Within r2SCAN+rVV10, Tl2AsHS4 in P1 is found to have a hydrogen 1s occupation number per atom of 0.5, an occupied H 1s band center relative to the valence band maximum of -5.85 eV, a sulfur 3p occupation number per atom of 4.5 and an occupied S 3p band center relative to the valence band maximum of -2.45 eV.
Pd2Cu2Ag2Au in C2/m was studied in r²SCAN, where its free-carrier plasma frequency equals 5.87 eV, its root-mean-square Fermi velocity equals 8.35 ×10⁵ m/s, its figure of merit ρ0λ equals 12.6 ×10⁻¹⁶ Ω m², its minimum plasma frequency equals 5.43 eV, its maximum Drude plasma frequency equals 6.29 eV and its ρ × λ (best axis) equals 10.9 ×10⁻¹⁶ Ω m².
lead monoselenide in Cmcm was studied in r2SCAN+rVV10, where its Vzz at the Pb nucleus equals -20.4 ×10²¹ V/m², its EFG asymmetry (Pb) equals 0.14, its Vzz at the Se nucleus equals -1.04 ×10²¹ V/m² and its EFG asymmetry (Se) equals 0.75.
Within r2SCAN+rVV10, Ag2Ba2HfSe5 in C2/m is found to have a bulk modulus B of 58 GPa.
MnNbVO6 in Cm was studied in r2SCAN+U, where its magnetization M equals 0.0 μ_B/atom.
AgCuGeTe4Zn in I-4 was studied in r2SCAN+rVV10, where its atomic volume equals 28 Å3/atom.
Within r²SCAN, Hf5B6 in Cmmm is found to have a shear modulus μ of 193 GPa, an elastic modulus of 445 GPa, a lateral contraction ratio ν of 0.15, a ρ of 12 g/cm3, a bulk modulus of 214 GPa and a universal elastic anisotropy index of 0.12.
BiF6Fe in R-3 was studied in r2SCAN+U, where its bismuth 6s occupation number per atom equals 1.9, its occupied Bi 6s band center relative to the valence band maximum equals -7.13 eV, its bismuth 6p occupation number per atom equals 0.9, its occupied Bi 6p band center relative to the valence band maximum equals -4.20 eV, its iron 3d occupation number per atom equals 5.5 and its occupied Fe 3d band center relative to the valence band maximum equals -5.76 eV.
Co8Mn in I4/mmm was studied in r²SCAN, where its N_3d(EF) of Mn in states/(eV·Mn atom) equals 0.31 and its N_3d(EF) of Co in states/(eV·Co atom) equals 0.51.
Within r2SCAN+rVV10, Na3PaPb2Te6 in C2/m is found to have an atomic volume of 33 Å3/atom.
Within r²SCAN, Ce3NOSe2 in C2/m is found to have a valence band edge splitting ΔEv between spin channels of 2.05 eV and a width of the fully spin-polarized energy window above the CBM of 0.10 eV.
Within r²SCAN, Ge4IrLa2Pd3 in P-4m2 is found to have a N_5d(EF) of La in states/(eV·La atom) of 0.68, a N_4f(EF) of La in states/(eV·La atom) of 0.081, a N_5d(EF) of Ir in states/(eV·Ir atom) of 0.93, a N_4d(EF) of Pd in states/(eV·Pd atom) of 0.28, a N_4s(EF) of Ge in states/(eV·Ge atom) of 0.043 and a N_4p(EF) of Ge in states/(eV·Ge atom) of 0.38.
Nb2SbV in Ama2 was studied in r²SCAN, where its shear modulus μ equals 84.9 GPa, its elastic modulus equals 218 GPa, its lateral contraction ratio ν equals 0.28, its ρ equals 8.60 g/cm3, its bulk modulus equals 168 GPa and its universal elastic anisotropy index equals 0.30.
GaPdSi2Sr in I-4m2 was studied in r²SCAN, where its palladium 4d occupation number per atom equals 9.4, its occupied Pd 4d band center relative to the Fermi level equals -3.64 eV, its gallium 4s occupation number per atom equals 1.1, its occupied Ga 4s band center relative to the Fermi level equals -7.46 eV, its gallium 4p occupation number per atom equals 2.3 and its occupied Ga 4p band center relative to the Fermi level equals -4.38 eV.
Fe3Ti2V in P4/mmm was studied in r²SCAN, where its Ti magnetic moment equals -0.83 μB and its V magnetic moment equals -1.51 μB.
Within r²SCAN, GaSc3Zn2 in P-3m1 is found to have a gallium 4p occupation number per atom of 3.0 and an occupied Ga 4p band center relative to the Fermi level of -2.26 eV.